First-principles data

Crystal	Symmetry	Case	Method	Remark	m_e* [mₑ]
W3MoSe5Te3	Pm	+3.6% shear strain between [010] and [001]	PBE	doubtful	0.54